First-principles data

Calculations on a substitutional Se impurity at the O site in baddeleyite-type hafnium oxide (O site with 3 Hf ligands, mean bond length 2.08 Å, net spin moment 0 μB when the charge is +4 and 1 μB when it is +3, metastable geometry at charge +4) with HISS (remark: it has rearranged away from the named sites; one charge is never the lowest (negative U); such barriers missed their lab check, and real ones can be far lower) yield a classical electron capture barrier at charge +4 from the configuration coordinate diagram of 2.04 eV and a Marcus barrier for electron capture in charge state +4 of 0.52 eV. With HSE06 on r²SCAN geometries, we obtain for an In atom (bonded to 7 O; 3.76 Å from the defect) at an O vacancy (charge 0; the missing O was bonded to 1 In, 1 Ga and 2 Zn; nearest metals Ga at 1.5 Å, Zn at 1.7 Å, In at 2.3 Å, Zn at 2.6 Å and Zn at 3.3 Å) in amorphous InGaZnO4 (remark: such values missed their lab check, which had only other elements; a learned potential made the glass) a C_Q (e²qQ/h) of ¹¹⁵In of 275 MHz. With PBEsol ΔSCF on r²SCAN geometries, we obtain for N in an interstitial position in wurtzite zinc oxide (P63mc) (charge +3, atom: Zn with 4 O at 1.84 to 2.16 Å and 1 Zn at 2.75 Å, 2.6 Å from the defect) (remark: such values missed their lab check, which had only other elements; metastable, as the same atoms form a lower defect) a ΔEB(Zn 2p) relative to the perfect crystal of 2.20 eV. With transition-state theory on r²SCAN+rVV10, we obtain for the reaction Hf(OiPr)4 → Hf(OiPr)3* + OiPr* (Hf(OiPr)4 = tetraisopropoxohafnium) at a full inhibitor layer of aniline (bound by aniline → C6H6N* + ½ H2; 5.4 per nm²), less one molecule per cell, on clean Cu(111) (surface cell area 1.48 nm², p = 10 Pa) (remark: not checked against measurements; from a constrained structure, not a true saddle; the final products' energy is unknown; with estimated vibrations) a log10(net TOF / s⁻¹) at 150 °C, without competing reactions of -36.1, a log10(net TOF / s⁻¹) at 250 °C, without competing reactions of -30.0 and a log10(net TOF / s⁻¹) at 350 °C, without competing reactions of -25.8. With r²SCAN+rVV10, we obtain for MoCl5 adsorbed on silicon (100)-(2×1) with one OH and one H on every dimer, the OH groups lined up on the same side of the row (associative (non-dissociative) adsorption at 0.85 nm⁻²) (remark: not checked against measurements; the gap nearly closes, so it's sensitive to the cell and method) a binding energy to the surface (negative if bound) of -1.40 eV. Calculations on F interstitial migration in molybdenum (Im-3m) (path: the lowest for long-range travel) with RPBE (remark: the same calculation in PBEsol missed its lab check) yield a pressure derivative of the migration barrier, dE_m/dP of 0.2 Å³, a minimum ∂Em/∂ε_biax over orientations, (110) plane, tensile strain positive of -114 meV/%, a dE_m/dε for in-plane biaxial strain, (110) plane (ε > 0 in tension, max. over orientations) of 21 meV/%, a lower limit over orientations of the slope of hopping barrier versus tensile strain, uniaxial loading along [100] of -66 meV/% and a (∂Em/∂ε)_max over orientations, uniaxial stress along [100], tension positive of 31 meV/%. With TASK, we obtain for O interstitial near the amorphous Al2O3/amorphous InGa3Zn2O8 interface (2.9 Å from interface 2 in a-Al2O3, bonded to 4 Al for q = +2 and to 3 Al for q = -2) (remark: one site in one model; a metastable level in HSE06; the same calculation in HSE06 missed its lab check) a Fermi level above the amorphous InGa3Zn2O8 VBM at which charge states -1 and -2 have equal formation energy of 1.09 eV. With PBE0-D3(BJ)/SMD//B3LYP-D4 with 12 explicit outer waters, we obtain for the aqueous equilibrium [In(H2O)6]³⁺ + SO4²⁻ ⇌ [In(SO4)(H2O)5]⁺ + H2O (ligand, in any protonation state: sulfate) (remark: the same calculation in ωB97M-V/SMD missed its lab check; the method's mean absolute error on like measurements is 2.2 log units) a binding constant expressed as log10 K at 25 °C of 7.9. With transition-state theory on r²SCAN+rVV10, we obtain for the reaction O-[C3H9Si]* + MoO2Cl2 → O-MoOCl2(O[C3H9Si])* at a full inhibitor layer of (dimethylamino)trimethylsilane (bound by SiMe3(NMe2) + H* → SiC3H9* + C2H7N; 2.0 per nm²), less one molecule per cell, on β-Si3N4(0001) surface with OH and NH densities of 6.0 and 6.0 nm⁻², respectively (surface cell area 1.50 nm², p = 10 Pa) (remark: not checked against measurements; an unconfirmed saddle; the slab has a lower form; with estimated vibrations) a log10(ν / s⁻¹) of the reaction out of the adsorbed state at 400 °C of 13.2 and a lg(k/s⁻¹) for the reaction starting from the adsorbed state, 400 °C of -5.6. With rev-vdW-DF2//r²SCAN+rVV10, we obtain for the reaction O-H* + HfCl4 → O-HfCl3* + HCl at a full inhibitor layer of butanethiol (bound by BuSH + OH* → C4H9S* + H2O; 4.1 per nm²), less one molecule per cell, on amorphous MoO3 with 4.1 OH per nm² (a model of molybdenum's native oxide) (1.46 nm² cell) (remark: not checked against measurements; from a constrained structure, not a true saddle; one patch of a glass that a learned potential made; the products lie above the transition state) an ETS − E(separated reactants) of -0.59 eV and a ΔE‡ shift of the TS level by the inhibitor (inhibited − uninhibited, best site on each) of -0.10 eV. With HSE06 (relaxed in HSE06), we obtain for missing oxygen atom in amorphous In-Ga-Zn oxide with In, Ga and Zn in the atomic ratio 4:2:3 (168-atom cell, configuration 2) (remark: a learned potential made the glass; not checked against measurements; the RPA puts such levels lower in energy) a (+2/0) charge transition level below the conduction band minimum, between the most stable site of each charge state of -0.07 eV. With DFT (PBEsol), we obtain for the band of the antisymmetric Hf-Cl stretch of Cl bonded to Hf (2 modes per cell) at the reacting site after the step O-H* + HfCl4 → O-HfCl3* + HCl on dehydrated a-SiO2 with 1.4 free OH groups per nm² and strained, exposed Si atoms (1.5 nm² supercell) (remark: not checked against measurements; one small patch, and a learned potential made the glass; the product may have lower forms) an IR intensity per cell with the field normal to the surface of 45 km/mol. Calculations on an isolated pair of neutral N and Kr atoms (lowest electronic state found, relative to the separate atoms) with scalar-relativistic MP2 (remark: not checked against measurements; less sure, as one determinant describes the pair poorly) yield a pair potential V(r) at r = 0.5 Å of 551.7 eV. Calculations on gaseous SiMe2(NEt2) (name: (diethylamido)dimethylsilicon) with r²SCAN-D4//ωB97X-D3(BJ) (remark: not checked against measurements) yield a vertical ionization potential of 6.29 eV, an adiabatic IE of 5.40 eV, an EA_vert of 0.03 eV, an adiabatic electron affinity of 0.70 eV and an anion vertical detachment energy of 1.45 eV. Calculations on an isolated pair of neutral Al and Rh atoms (lowest electronic state found, head-on collision, by centre-of-mass energy) with scalar-relativistic CCSD(T) (remark: not checked against measurements) yield a distance of closest approach at 1000 eV of 0.518 Å and a distance of closest approach at 3000 eV of 0.3482 Å. Calculations on the reaction Ru(PhEt)(chd)* → Ru(cyclo[CH2CHCHCHCHCH])(PhEt)* + H* on Ru(0001) precovered with 1.3 PhEt per nm² (1.59 nm² cell, PhEt: ethylbenzene, chd: 1,3-cyclohexadiene) with harmonic transition-state theory on rev-vdW-DF2 (remark: this method missed its lab check on clean surfaces' barriers; may be too fast, as any rise to the separated fragments isn't counted) yield a log10 of the forward rate constant in s⁻¹ at 200 °C of 6.3, a log10 of the forward rate constant in s⁻¹ at 300 °C of 7.5 and a log10 of the forward rate constant in s⁻¹ at 400 °C of 8.3. Calculations on a substitutional Si impurity at the B site in zinc-blende boron phosphide (q = +1, defect density 1×10²⁰ cm⁻³, RTA at 300 K, without phonon-carrier scattering) with r²SCAN + T-matrix and Boltzmann transport (remark: this method missed its lab check on dopants that give free carriers) yield a cut-off frequency below which phonon modes account for 50% of the lattice heat conduction of 4.1 THz and a phonon MFP at 50% thermal conductivity accumulation of 810 nm. Calculations on the aqueous oxidation of the Si-Si bond of Si(SiH3)2(OH)-SiH3 (a cluster model of silicon) by H2O2 with HF (3 further explicit waters, etchant at 1 mol/L, its parts already together, one-step oxidation) with ωB97M-V/SMD//B3LYP-D4 (remark: this method missed its lab check; the change with temperature is unreliable) yield a maximum Gibbs energy rise from the reactants or any minimum to a later transition state at 80 °C of 114.4 kJ/mol and a log10 of the per-bond transition state theory rate in s⁻¹ at 80 °C with 1 M preformed etchant complex of -4.1. Calculations on a Zn atom (bonded to 4 O; to 5 O without the defect; 2.51 Å from the defect) at an O vacancy holding one H (charge +1; as H on metal; the missing O was bonded to 2 Ga and 2 Zn; nearest metals Ga at 1.8 Å, Ga at 2.3 Å, Zn at 2.3 Å, Zn at 2.5 Å and Zn at 3.2 Å) in a-In–Ga–Zn–O with cation ratio In:Ga:Zn = 1:3:6 with LAK on r²SCAN geometries (remark: such values missed their lab check; a learned potential made the glass) yield a QCC C_Q for Zn-67 of 30.5 MHz. With PBE0-D3(BJ), we obtain for gaseous Al(C2H5)2(dmap) (dmap: 1-dimethylamino-2-propoxide) an Al-C coordination bond length, from central Al to ligand C of 1.975 Å, an Al-N coordination bond length, from central Al to ligand N of 2.077 Å, an Al-O coordination bond length, from central Al to ligand O of 1.758 Å, a q_IAO(Al) of the central atom of 1.14 e and a Bader charge on the central Al of 2.39 e. Calculations on the band of the antisymmetric C-H stretch of CH3 bonded to N (the higher in wavenumber of 2 such; 2 modes per cell) at the reacting site after the step N-H* + Hf(NEtMe)4 → N-Hf(NEtMe)3* + HNEtMe on AlN(10-10) fully covered with Al–NH2 and N–H groups (one adsorbate per top-layer Al or N) (0.9 nm² supercell) with DFT (PBEsol) (remark: the product may have lower forms) yield an intensity-weighted mean harmonic frequency of 2996 cm⁻¹. Calculations on the reaction Si-N + HBr → Si-Br + H-N of one molecule with one Si-N bond in non-crystalline Si2N2O (at one 1.72 Å bond picked for a low transition state, with the attacked Si bonded to 1 O and 3 N, and the leaving N to 3 Si at angles of 87° and 122° to the bond, with the molecule beside it, before it reacts) with r²SCAN+rVV10 (remark: a learned potential made the glass) yield an atoms-in-molecules (AIM) charge on the Si undergoing attack of 3.13 e, a Bader effective charge of the departing N atom of -2.30 e, a net Bader charge on the reacting molecule's Br of -0.15 e and a net Bader charge on the transferring H of 0.13 e. With optB88-vdW//r²SCAN+rVV10, we obtain for the reaction MoCl5 → MoCl4* + Cl* at a full inhibitor layer of ethanol (bound by EtOH + OH* → C2H5O* + H2O; 4.7 per nm²) on a-Ta2O5 with an OH site density of 4.7 sites/nm² (1.27 nm² surface unit cell) (remark: not checked against measurements; an unconfirmed saddle; one patch of a glass that a learned potential made; the slab has a lower form) an ETS − E(separated reactants) of -0.31 eV and an activation energy from the adsorbed state of 0.39 eV. With RPBE//rev-vdW-DF2, we obtain for the reaction Me-amd* → CH3NC(CH3)NCH2* + H* on Al/Ni-terminated NiAl(110) (Me-amd: N,N'-dimethylacetamidinate) (remark: not checked against measurements) a reaction energy relative to isolated adsorbed species, without coadsorbate interactions of 0.58 eV.